Computed values

According to DFT-r2SCAN, MgPd5As2 in C2/m, monoclinic has a Pd–As nearest-neighbor distance of 2.45 Å and a Mg–Pd nearest-neighbor distance of 2.64 Å. According to r²SCAN+U, Sr2NiPoO6 in C2/m, monoclinic has a Po–O nearest-neighbor distance of 2.04 Å, a Ni–O nearest-neighbor distance of 2.06 Å and a Sr–O nearest-neighbor distance of 2.50 Å. At the DFT-r2SCAN level, Am6MoO12 in R-3 shows a Mo–O nearest-neighbor distance of 1.96 Å and an Am–O nearest-neighbor distance of 2.23 Å. At the DFT-r2SCAN level, Sc3Pd4Zn2 in C2/m shows a Pd–Zn nearest-neighbor distance of 2.57 Å and a Sc–Pd nearest-neighbor distance of 2.74 Å. According to DFT-r2SCAN, ScZrFeGe2 in C2/m, monoclinic has a Fe–Ge nearest-neighbor distance of 2.34 Å, a Sc–Ge nearest-neighbor distance of 2.74 Å and a Zr–Ge nearest-neighbor distance of 2.80 Å. At the DFT-r2SCAN level, AgV3O8 in C2/m, monoclinic shows a V–O nearest-neighbor distance of 1.63 Å and an Ag–O nearest-neighbor distance of 2.18 Å. At the DFT-r2SCAN level, Sc13Ni6In in R-3m, rhombohedral shows a Sc–Ni nearest-neighbor distance of 2.54 Å and a Sc–In nearest-neighbor distance of 3.14 Å. According to DFT-r2SCAN, SmGa2 in P6/mmm, hexagonal has a distance between nearest gallium atoms of 2.43 Å and a Sm–Ga nearest-neighbor distance of 3.23 Å. According to r²SCAN+rVV10, Pb3SbBr3 in P21/m has a Pb–Br nearest-neighbor distance of 3.00 Å and a Pb–Sb nearest-neighbor distance of 3.10 Å. According to DFT-r2SCAN, Y2TaNbGe2 in P-4m2 has a Nb–Ge nearest-neighbor distance of 2.77 Å, a Ta–Ge nearest-neighbor distance of 2.77 Å and an Y–Ge nearest-neighbor distance of 2.97 Å. At the DFT-r2SCAN level, Mg3Pd2Sn3 in Cmcm, orthorhombic shows a Pd–Sn nearest-neighbor distance of 2.66 Å, a Mg–Pd nearest-neighbor distance of 2.83 Å and a Mg–Sn nearest-neighbor distance of 2.84 Å. According to DFT-r2SCAN, K2PdHgH6 in Fm-3m, cubic has a Pd–H nearest-neighbor distance of 1.64 Å, a Hg–H nearest-neighbor distance of 2.52 Å and a K–H nearest-neighbor distance of 2.98 Å. According to r²SCAN+rVV10, K3CeU3S8 in R-3m, rhombohedral has a U–S nearest-neighbor distance of 2.78 Å, a Ce–S nearest-neighbor distance of 2.84 Å and a K–S nearest-neighbor distance of 3.20 Å. According to DFT-r2SCAN, VNi in P4/mmm, tetragonal has a distance between nearest nickel atoms of 2.50 Å and a distance between nearest vanadium atoms of 2.50 Å. At the DFT-r2SCAN level, MgMn2Pt9 in P4/mmm, tetragonal shows a Mn–Pt nearest-neighbor distance of 2.76 Å, a distance between nearest platinum atoms of 2.76 Å and a Mg–Pt nearest-neighbor distance of 2.77 Å. According to DFT-r2SCAN, Ag2InF5 in Pnma has an In–F nearest-neighbor distance of 2.08 Å and an Ag–F nearest-neighbor distance of 2.43 Å. At the DFT-r2SCAN level, Nd2ScSi2 in P4/mbm shows a distance between nearest silicon atoms of 2.46 Å, a Sc–Si nearest-neighbor distance of 2.96 Å and a Nd–Si nearest-neighbor distance of 3.08 Å. According to r²SCAN+rVV10, C6H18Cl4N2Pt in P21/c, monoclinic has a N–H nearest-neighbor distance of 1.02 Å, a H–C nearest-neighbor distance of 1.09 Å, a N–Pt nearest-neighbor distance of 2.08 Å and a Pt–Cl nearest-neighbor distance of 2.32 Å. According to r²SCAN+rVV10, In6Br5Cl in Immm has an In–Cl nearest-neighbor distance of 3.32 Å and an In–Br nearest-neighbor distance of 3.35 Å. At the r²SCAN+rVV10 level, BaLaAlTe4 in P21/m, monoclinic shows an Al–Te nearest-neighbor distance of 2.58 Å, a La–Te nearest-neighbor distance of 3.23 Å and a Ba–Te nearest-neighbor distance of 3.40 Å. According to DFT-r2SCAN, Na2DyBiS4 in P2/m, monoclinic has a Dy–S nearest-neighbor distance of 2.76 Å, a Bi–S nearest-neighbor distance of 2.82 Å and a Na–S nearest-neighbor distance of 2.89 Å. According to DFT-r2SCAN, Zr2Ir3Ge in R-3m, rhombohedral has an Ir–Ge nearest-neighbor distance of 2.52 Å and a Zr–Ir nearest-neighbor distance of 2.92 Å. According to DFT-r2SCAN, Fe6CoPt in P4/mmm, tetragonal has a Fe–Co nearest-neighbor distance of 2.47 Å, a distance between nearest iron atoms of 2.47 Å and a Fe–Pt nearest-neighbor distance of 2.55 Å. At the DFT-r2SCAN level, Ti5Sn3Se in P63/mcm, hexagonal shows a Ti–Se nearest-neighbor distance of 2.56 Å, a Ti–Sn nearest-neighbor distance of 2.78 Å and a distance between nearest titanium atoms of 2.86 Å. At the DFT-r2SCAN level, Ta3Nb4Au in Pmmm shows a Ta–Nb nearest-neighbor distance of 2.80 Å and a Nb–Au nearest-neighbor distance of 2.84 Å. According to DFT-r2SCAN, FePdSb4 in P2/m, monoclinic has a Fe–Sb nearest-neighbor distance of 2.53 Å and a Pd–Sb nearest-neighbor distance of 2.70 Å. According to DFT-r2SCAN, Mg2CoRuSb2 in Ibam, orthorhombic has a Co–Sb nearest-neighbor distance of 2.60 Å, a Ru–Sb nearest-neighbor distance of 2.67 Å and a Mg–Ru nearest-neighbor distance of 2.75 Å. At the r²SCAN+rVV10 level, C2H10Cl2N2Pt in P4/mnc, tetragonal shows a N–H nearest-neighbor distance of 1.02 Å, a H–C nearest-neighbor distance of 1.09 Å, a N–Pt nearest-neighbor distance of 2.07 Å and a Pt–Cl nearest-neighbor distance of 2.32 Å. At the DFT-r2SCAN level, Mn2Co2Al7 in C2/m, monoclinic shows a Mn–Al nearest-neighbor distance of 2.43 Å and a Co–Al nearest-neighbor distance of 2.46 Å. According to DFT-r2SCAN, Tl2BaRuF8 in P2/m has a Ru–F nearest-neighbor distance of 1.87 Å, a Tl–F nearest-neighbor distance of 2.62 Å and a Ba–F nearest-neighbor distance of 2.63 Å. According to r²SCAN+rVV10, Tl2ErInI6 in R3, rhombohedral has an Er–I nearest-neighbor distance of 2.98 Å, an In–I nearest-neighbor distance of 3.34 Å and a Tl–I nearest-neighbor distance of 3.46 Å. At the r²SCAN+rVV10 level, CsScIn2Br6 in P21/c, monoclinic shows a Sc–Br nearest-neighbor distance of 2.64 Å, an In–Br nearest-neighbor distance of 3.08 Å and a Cs–Br nearest-neighbor distance of 3.56 Å.